## Au$_9$PtNi$_2$ [C2/m]
PBEsol results
electronic DOS in a window of about ±0.4 eV centered on the Fermi energy: 0.690 states/eV per atom
isotropic shear modulus μ (Hill approximation): 35.57 GPa
VRH Young's modulus: 100.4 GPa
max. Γ phonon freq. (computed cell): 209.5 cm-1
energy of mixing ΔE$_{mix}$ (reference states: PtAu$_3$ and NiAu$_3$, both in space group R$\bar{3}$m): 0.641 meV per atom
Poisson's ratio from the Hill-averaged bulk and shear moduli: 0.410

## La$_3$YPSbBi$_2$ [Pm]
PBEsol results
electronic DOS in a window of about ±0.4 eV centered on the Fermi energy: 0.249 states/eV per atom
max. Γ phonon freq. (computed cell): 208.2 cm-1
energy of mixing ΔE$_{mix}$ (reference states: La$_4$PSbBi$_2$ and Y$_4$PSbBi$_2$, both in space group P2/m): 3.851 meV per atom

## Al$_2$Co$_3$V [P4/mmm]
r²SCAN results
electronic DOS in a window of about ±0.4 eV centered on the Fermi energy: 0.542 states/eV per atom
spin polarization around the Fermi energy: 69.31 %
max. Γ phonon freq. (computed cell): 373.9 cm-1
largest local magnetic moment (spin contribution): 1.022 μB

## orthorhombic W2TiMoSe8 [No. 25], +2.25% shear deformation between [010] and [100]
MS-B86bl results
electronic DOS in a window of about ±0.4 eV centered on the Fermi energy: 0.321 states/eV per atom

## GaTiZr$_4$ [P4/mmm]
HISS results
electronic DOS in a window of about ±0.4 eV centered on the Fermi energy: 0.860 states/eV per atom

## PtAl [Pnma]
r²SCAN results
remark: doubtful: it relaxed to a cell whose proportions differ from the given one's by over 8%
electronic DOS in a window of about ±0.4 eV centered on the Fermi energy: 0.318 states/eV per atom
max. Γ phonon freq. (computed cell): 324.7 cm-1

## Nb3SeTe8 [C2/m], +2.25% shear strain between [100] and [010]
HSE06+D3(BJ) results
electronic DOS in a window of about ±0.4 eV centered on the Fermi energy: 0.442 states/eV per atom
energy difference ΔE with respect to the unstrained lattice: 0.970 meV per atom
shear stress τ: 0.537 GPa

## MoV$_2$P$_3$ [R32]
LDA results
electronic DOS in a window of about ±0.4 eV centered on the Fermi energy: 0.475 states/eV per atom
energy of mixing ΔE$_{mix}$ (reference states: MoP and VP, both in space group P$\bar{6}$m2): -11.29 meV per atom

## PdCoNb [Imm2]
vdW-DF-C09 results
electronic DOS in a window of about ±0.4 eV centered on the Fermi energy: 0.887 states/eV per atom

## Zr2P [P4/nmm]
HSE06 results
electronic DOS in a window of about ±0.4 eV centered on the Fermi energy: 0.441 states/eV per atom
max. Γ phonon freq. (computed cell): 338.4 cm-1

## Pd$_2$Ba$_2$Si$_3$Ge$_3$ [C2]
r²SCAN results
electronic DOS in a window of about ±0.4 eV centered on the Fermi energy: 0.339 states/eV per atom
isotropic shear modulus μ (Hill approximation): 43.72 GPa
VRH Young's modulus: 111.0 GPa
max. Γ phonon freq. (computed cell): 295.9 cm-1
energy of mixing ΔE$_{mix}$ (reference states: BaPdSi$_3$ and BaPdGe$_3$, both in space group I4mm): 7.060 meV per atom
Poisson's ratio from the Hill-averaged bulk and shear moduli: 0.270

## La4Sn3Ge [Cm]
PBEsol results
electronic DOS in a window of about ±0.4 eV centered on the Fermi energy: 0.789 states/eV per atom
isotropic shear modulus μ (Hill approximation): 34.61 GPa
VRH Young's modulus: 88.00 GPa
max. Γ phonon freq. (computed cell): 157.5 cm-1
energy of mixing ΔE$_{mix}$ (reference states: LaSn and LaGe, both in space group Cmcm): 19.18 meV per atom
Poisson's ratio from the Hill-averaged bulk and shear moduli: 0.271

## Ni5PtRh2 [I4/mmm]
r²SCAN results
electronic DOS in a window of about ±0.4 eV centered on the Fermi energy: 1.157 states/eV per atom
spin polarization around the Fermi energy: -58.28 %
max. Γ phonon freq. (computed cell): 279.4 cm-1
largest local magnetic moment (spin contribution): 0.987 μB

## Cu10InSn [C2/m]
OFR2 results
electronic DOS in a window of about ±0.4 eV centered on the Fermi energy: 0.286 states/eV per atom

## Al$_6$BSb$_7$ [R3m]
PBEsol results
electronic DOS in a window of about ±0.4 eV centered on the Fermi energy: 0.061 states/eV per atom
isotropic shear modulus μ (Hill approximation): 29.88 GPa
VRH Young's modulus: 76.26 GPa
elastic tensor component C$_{11}$: 97.43 GPa
elastic tensor component C$_{12}$: 36.03 GPa
elastic tensor component C$_{13}$: 31.95 GPa

## Al$_4$Mn [Im$\bar{3}$m]
MVS results
electronic DOS in a window of about ±0.4 eV centered on the Fermi energy: 0.301 states/eV per atom
largest local magnetic moment (spin contribution): 2.032 μB